1. Zr₁₀Ga₆N [P-31m]: r2SCAN ε2 at 0.5 eV excluding the intraband (Drude) term 51, ε2 at 0.75 eV excluding the intraband (Drude) term 40, ε2 at 1 eV excluding the intraband (Drude) term 32, ε2 at 1.25 eV excluding the intraband (Drude) term 23, ε2 at 1.5 eV excluding the intraband (Drude) term 20, ε2 at 2 eV excluding the intraband (Drude) term 19
2. Ta2Ni3Ge [P63/mmc]: r2SCAN Curie point temperature 480 K, magnetic transition temperature (MFA) 611 K, ΘCW 607 K, magnon energy bandwidth 753 meV
3. NaTaN₂ [R-3m]: r2SCAN Bader partial charge averaged over Na sites 0.85 e, Bader partial charge averaged over Ta sites 2.61 e, Bader partial charge averaged over N sites -1.73 e
4. SrTeSe₂ [P1]: r2SCAN+rVV10 shifted to the HSE06 gap refractive index for 589 nm light polarised at an angle of 34° to the a-axis 2.06, refractive index at 589 nm at 45° to the c axis 3.20, refractive index at 589 nm in a direction 34° from the b axis 4.19
5. Sm₂Mo₃O₁₂ [C2/c]: r2SCAN me* at 9° from a 1.7 m_e, electron effective mass me* along the b direction 4.3 m_e, electron mass 9° off the ab-plane normal 6.5 m_e
6. Cs₂YbBr₄ [I4/mmm]: r2SCAN+rVV10 atomic volume 40 Å³/atom
7. LaHf2Pd9 [P4/mmm]: r2SCAN elastic constant C11 247 GPa, elastic constant C12 119 GPa, elastic constant C13 119 GPa, elastic constant C33 240 GPa, elastic constant C44 79.1 GPa, elastic constant C66 87.5 GPa
8. CsRb2LiO2 [Pnnm]: r2SCAN + SOC spin-splitting energy ΔE (VB) 0.00 meV, valence-band spin-splitting constant 0.00 eV Å, conduction band spin-splitting energy 0.00 meV, conduction-band spin-splitting coefficient α 0.00 eV Å
9. Li₂CeSmSe₄ [P2/m]: r2SCAN E_f -1.9 eV per atom
10. C₁₀H₈ClN₃O₄ [P-1]: r2SCAN+rVV10 atomic volume 10 Å³/atom
11. Ti₈C₅O₃ [R-3m]: r2SCAN CIELAB lightness 68, CIELAB a* 6, yellowness (b*) 8, CIELAB chroma C* 10
12. RbNaHfBr₆ [P-31c]: r2SCAN+rVV10 atomic volume 36 Å³/atom
13. LiGeSe₂ [P-1]: r2SCAN number of electrons in occupied 4s states per Ge atom 1.3, VBM-referenced center of mass of the occupied Ge 4s partial DOS -9.21 eV, number of electrons in occupied 4p states per Ge atom 2.4, number of electrons in occupied 4p states per Se atom 4.6, VBM-referenced center of mass of the occupied Se 4p partial DOS -2.12 eV
14. RbKTcF6 [P-31c]: r2SCAN E_f -2.8 eV per atom
15. Cd2Ge2AsP3 [C2]: r2SCAN B/G ratio 1.92, speed of longitudinal sound waves 4.97 km s⁻¹, transverse sound velocity 2.76 km s⁻¹, average acoustic velocity 3.07 km s⁻¹, ΘD 321 K, lower limit of lattice thermal conductivity 0.72 W m⁻¹ K⁻¹
16. Ni₂PdZn₈ [C2/m]: r2SCAN Pd quadrupolar coupling magnitude 34.4 MHz, max. NQR freq. (Pd) 10.1 MHz